Simulation summary

one-shot HSE06 on r2SCAN+rVV10 orbitals and geometries run on a free-standing (001) film of 6 cation layers cut from polar orthorhombic (Pca21) HfO2, polar axis c, 1×2 cell, with 2 × (OH⁻ added on the positive face and H⁺ added on the negative face), doped with 1 Mg for Hf and 1 O vacancy per 52 Å² cell, dopants in the outermost cation layer at the polarization's positive face (remark: the same calculation in r2SCAN+rVV10 missed its lab check; the doped film is only metastable with the dopants in the middle; includes a lasting rearrangement of the host with the dopants in the middle; includes a rearrangement of a face with the dopants in the middle) finished: segregation energy from the film's middle (negative if favorable) = -0.069 eV per Mg